Calculated properties

* CuRuSr$_{2}$Zn$_{6}$ (C2/m, no. 12): PBEsol+DMFT largest lasting moment of a d shell in the paramagnet 0.086 μB, largest instantaneous moment of a d shell 1.296 μB, mass enhancement of the quasiparticles 1.046
* AlCu$_{4}$Y$_{5}$ (P4/mmm, no. 123): HSE06 hybrid DFT computed band gap 0.00 eV